{"formula": "amorphous phase of InGaZnO4 (270 K/ps quench)", "case": "Ga atom (with a share of the trapped electrons; neighbours O at 1.86, 1.87 and 1.95 Å; nearest metal Zn at 2.64 Å; 1.52 Å from the defect) at an O vacancy (charge 0; the missing O was bonded to 1 In, 2 Ga and 1 Zn; nearest metals Ga at 1.5 Å, Zn at 1.7 Å, Ga at 2.4 Å, In at 2.5 Å and In at 3.5 Å)", "xc": "LAK ΔSCF on r²SCAN geometries", "remark": "not checked against measurements; a learned potential made the glass", "Ga 2p core-level binding energy shift relative to the Ga average in the defect-free film [eV]": -0.74}